{"formula": "Br* + HI* → I* + HBr* on Mo(110)", "xc": "optB88-vdW//rev-vdW-DF2", "remark": "the same calculation in rev-vdW-DF2 missed its lab check", "activation energy Ea (reference: reactants adsorbed separately) [eV]": 0.21}
{"formula": "reaction MoH2Cp2* + H* → MoH2(Cp)* + CpH* on Si-terminated hexagonal MoSi2(10-11)", "xc": "r²SCAN+rVV10//rev-vdW-DF2", "remark": "the same calculation in rev-vdW-DF2 missed its lab check; DFT didn't follow the whole path", "activation energy Ea (reference: reactants adsorbed separately) [eV]": 1.32}
{"formula": "the reaction CH3C(C)C(C)CH2* + O* → CH3C(C)C(C)CH* + OH* on Ru(10-11)", "xc": "RPBE//rev-vdW-DF2", "activation energy Ea (reference: reactants adsorbed separately) [eV]": 1.92}
{"formula": "reaction Ir(C2H4)2(Cp)* + O* → Ir(C2H4)2* + cyclo[CH(O)CHCHCHCH]* on Ir(111)", "xc": "optB88-vdW//rev-vdW-DF2", "remark": "the same calculation in rev-vdW-DF2 missed its lab check; only an estimate, as no saddle converged", "activation energy Ea (reference: reactants adsorbed separately) [eV]": 0.37}